tetragonal Ni5SnF12 (space group I41md) by r²SCAN+U => total magnetic moment per atom 0.00 μ_B/atom
monoclinic W2Al4Si(112) (space group C2/m) by r²SCAN => vacuum work function 4.51 eV
alpha-MnTe2O5 by r²SCAN+U => elastic shear modulus 28 GPa, Young's modulus E 72 GPa
VGa3Sn (space group R-3m) by r²SCAN => formation energy per atom -0.14 eV per atom
tetragonal ZrAuTl (space group P4/nmm) by the RPA on a second structure type (on r²SCAN's orbitals) => random phase approximation (RPA) energy difference, ZrBeSi prototype minus this structure -37 meV per atom
tetragonal Ni2Pd3 (space group I4/mmm) by r²SCAN => total magnetic moment per atom 0.56 μ_B/atom
orthorhombic lutetium manganite (space group Pnma) by r²SCAN => ρ 8.45 g/cm3, formation energy ΔEcp relative to the most competing phases 33 meV per atom, energy of cohesion 6.21 eV per atom
triclinic Li2AgF6 (space group P-1) by r²SCAN => elastic shear modulus 10 GPa, Young's modulus E 27 GPa
MoFe (space group R-3m) by r²SCAN => ρ 9.35 g/cm3, formation energy ΔEcp relative to the most competing phases 144 meV per atom, energy of cohesion 5.00 eV per atom, electronic density of states at the Fermi level N(EF) 0.93 per eV per atom [observed: MoFe (P42/mnm): density 9 g/cm³]
La3Nb2Ge2 (space group Cmmm) by r²SCAN => formation energy per atom -0.55 eV per atom
CrB (space group Cmcm), (130) surface by r²SCAN => surface energy per unit area 3.23 J m⁻²
BiNbSe4 (space group P3) by r²SCAN+rVV10 => average volume per atom 26.0 Å³/atom
MnNi2 (space group I4/mmm) by r²SCAN => bulk modulus K 172 GPa
La3RuAs5 (space group Cmce), no spin by r²SCAN+rVV10 => average volume per atom 25.0 Å³/atom
orthorhombic Cu3SiTe (space group Cmcm) by r²SCAN+rVV10 => ρ 7.23 g/cm3, formation energy ΔEcp relative to the most competing phases 97 meV per atom, energy of cohesion 3.94 eV per atom, electronic density of states at the Fermi level N(EF) 0.27 per eV per atom
trigonal Ti3Mn3FePd9 (space group P-3m1) by r²SCAN => formation energy per atom -0.43 eV per atom
rhombohedral Al3MoO6 (space group R3) by r²SCAN+U => ρ 4.82 g/cm3, formation energy ΔEcp relative to the most competing phases 73 meV per atom
Tc2ZnSi3 (space group C2) by r²SCAN => ρ 7.38 g/cm3, formation energy ΔEcp relative to the most competing phases 47 meV per atom, energy of cohesion 5.10 eV per atom
hexagonal Ba2NiSeO6 (space group P63mc) by HSE => ρ 6.39 g/cm3, formation energy ΔEcp relative to the most competing phases 50 meV per atom
trigonal Ce3EuErN5 (space group P-3m1) by r²SCAN => ρ 8.49 g/cm3, formation energy ΔEcp relative to the most competing phases 18 meV per atom, electronic density of states at the Fermi level N(EF) 0.62 per eV per atom
trigonal Hf2PS2 (space group P-3m1) by r²SCAN+rVV10 => ρ 7.28 g/cm3, energy of cohesion 6.24 eV per atom, electronic density of states at the Fermi level N(EF) 0.263 per eV per atom
orthorhombic CaLuAgTe3 (space group Pnma) by an optimally tuned hybrid (PBE-based, with a spin-orbit correction) => calculated smallest vertical gap minus fundamental gap at the optimally tuned hybrid level 0.00 eV
cubic antiperovskite Ba3SnO by HSE06 with spin-orbit coupling => HSE06 band gap reduction due to spin-orbit coupling 0.00 eV
monoclinic Cu2Hf2O5 (space group C2/c) by r²SCAN => total magnetic moment per atom 0.00 μ_B/atom
Mn3Cu (space group Pm-3m) by r²SCAN => total magnetic moment per atom 0.00 μ_B/atom
K5Sr3Nb4Mo4O24 (space group C2), double counting: following, bands: pbesol, kelvin: 600 by PBEsol+DMFT at 600 K, paramagnetic => Eg (DMFT, paramagnetic) 0.0 eV, DMFT mass enhancement 1.50, γ per formula unit (DMFT) 71.0 mJ/(mol K²), maximum persistent local magnetic moment along one axis in the paramagnetic state (DMFT) 0.56 μ_B, maximum instantaneous local moment along a single axis (DMFT) 1.72 μ_B
trigonal Th2PaAuAs2(0001) (space group P-3m1) by r²SCAN+rVV10 => surface energy per unit area 1.54 J m⁻²
monoclinic MgFe4O5 (space group C2/m) by r²SCAN+U => total magnetic moment per atom 0.00 μ_B/atom
Fe2VO4F (space group I41/amd) by r²SCAN+U => maximum on-site magnetic moment 3.45 μ_B, spontaneous magnetization 0.00 T, energy of the lowest non-ferromagnetic order relative to the ferromagnetic state -17 meV per magnetic atom
monoclinic Y2ZrGeSe6 (space group P21/c), non-spin-polarized by r²SCAN+rVV10 => average volume per atom 23.1 Å³/atom
orthorhombic Tl2GeS3(100) (space group Cmc21) by r²SCAN => ionization potential 4.84 eV
orthorhombic GdV (space group Cmcm) by r²SCAN => average volume per atom 24.2 Å³/atom